Calculated properties

Within r²SCAN, the (0 0 1) facet of Ba3Lu2O7 (space group I4/mmm, tetragonal) (terminated by O over Ba) is found to have an E_vac − E_F of 3.3 eV.

Mg_Hf-Mg_Hf in HfO4Zr (space group Pc, monoclinic) (long-range-ordered alloy) was studied in PBE0 (remark: the host may rearrange around Mg_Hf–Mg_Hf(-2)), where its pairing energy for Mg_Hf′ + Mg_Hf′ → (Mg_Hf-Mg_Hf)′′ (positive = bound) equals 1.28 eV.

The random-alloy phase of LaSc0.25Rh0.75O3 (space group Pnma, orthorhombic) was studied in r²SCAN, where its formation energy per atom equals -2.8 eV atom⁻¹.

Within r²SCAN, the (1 1 1) facet of L12 Ir3Nb (terminated by Ir3Nb over Ir3Nb) is found to have an azimuthally averaged tensile surface stress of 3.2 N/m.